First-principles data

compound; case; method; result
second transition state in the aqueous cleavage of the Si-O bond of SiF3-OSiH3 (a cluster model of SiO2) by NH2OH (by its O); "3 further explicit waters, etchant at 1 mol/L, associative path; at this point: H transfer"; B3LYP-D4/C-PCM; "Si-O distance (bond to the leaving group) 1.634 Å; magnitude of the imaginary frequency 377 cm-1"
second transition state in the aqueous cleavage of the Si-O bond of Si(OH)3-OSi(CH3)3 (a cluster model of a silylated oxide or low-k film) by water; "3 further explicit waters, in pure water, associative path; at this point: H transfer"; B3LYP-D4/C-PCM; "Si-O distance (bond to the leaving group) 1.812 Å; magnitude of the imaginary frequency 358 cm-1"
second intermediate in the aqueous cleavage of the Si-O bond of Si(OH)2-O in the ring Si(OH)2O(SiH2O)3 (a cluster model of SiO2) by HF with HCl; "3 further explicit waters, etchant at 1 mol/L, its parts already together, associative path; at this point: adduct"; B3LYP-D4/C-PCM; "Si-O distance (bond to the leaving group) 1.864 Å; Si-F distance (new bond) 1.680 Å; angle between the new bond and the bond to the leaving group 175 degrees"
second transition state in the aqueous cleavage of the Si-O bond of Si(OH)3-OPO(OH)2 (a cluster model of phosphosilicate glass) by F⁻ with NH4⁺; "3 further explicit waters, etchant at 1 mol/L, its parts already together, associative path; at this point: Si-O breaks"; B3LYP-D4/C-PCM; "Si-O distance (bond to the leaving group) 2.255 Å; magnitude of the imaginary frequency 149 cm-1"